r2SCAN+D4 gives an isolated sheet of Sb<sub>2</sub>Se<sub>2</sub>Te (space group R-3m) (3 layers) a cleavage energy E<sub>cl</sub> of 0.27 J m-2.

PBEsol predicts that BaSr3Al2Nb2O12 (space group I4mm) (remark: doubtful: the cell and its end members may not have kept one structure) has an excess enthalpy over a mechanical mixture of P4/mmm Sr<sub>2</sub>AlNbO<sub>6</sub> and P4/mmm Ba<sub>2</sub>AlNbO<sub>6</sub> of 1.918 meV atom⁻¹.